DFT results

α-cristobalite SiO2(101) with 4.9 single silanols per nm², reaction O-Ni(EtCp)* + H2O → O-Ni(OH)* + EtCpH (co-reactant's ligand exchange; following O-H* + Ni(EtCp)2 → O-Ni(EtCp)* + EtCpH; the grafted Ni is bonded to one O and one OH of the surface), 1.63 nm² cell / transition-state theory on r²SCAN+rVV10 (remark: this method missed its lab check on barriers; a lower path may exist; the products lie above the transition state) / log10[k(300 °C)/s⁻¹], starting from the adsorbed state: 3.7 / log10[k(400 °C)/s⁻¹], starting from the adsorbed state: 5.1